When monoclinic C10H4Cl2N4S4 (No. 14) is calculated with vdW-DF2 (remark: doubtful: it includes the strain energy of another functional's geometry), the formation energy per atom is 0.02 eV per atom.
We ran WC on CuPtCo2O4 (P2/m) (remark: doubtful: it includes the strain energy of another functional's geometry) and found that its formation energy per atom is -0.91 eV per atom.
When Ta3PdNi2 (P4/mmm) is calculated with r2SCAN, the formation energy per atom is -0.18 eV per atom.
When HfPd4Ga3 (R-3m) is calculated with PBEsol, the formation energy per atom is -0.65 eV per atom.
When hexagonal La2Te2HF (No. 187) is calculated with PBEsol, the formation energy per atom is -2.03 eV per atom.
When monoclinic Hg4CdMgSe2Te4 (No. 5) is calculated with LDA (remark: doubtful: it includes the strain energy of another functional's geometry), the formation energy per atom is -0.21 eV per atom.
We ran WC on orthorhombic HgMg3TeSe3 (No. 44) (remark: doubtful: it includes the strain energy of another functional's geometry) and found that its formation energy per atom is -0.88 eV per atom.
We ran r2SCAN on hexagonal Co6HfGe6 (No. 191) and found that its formation energy per atom is -0.17 eV per atom.